When the (001) face of PdCs$_{2}$H$_{2}$ [Pnnm] (film 8.1 angstroms in thickness) is calculated with mTASK, the ionization energy is 2.34 eV.
When the (100) face of ordered PbS$_{0.6}$Se$_{0.4}$ [C2/m] (film 12.2 angstroms in thickness) is calculated with hybrid DFT (HSE06), the ionization energy is 5.27 eV.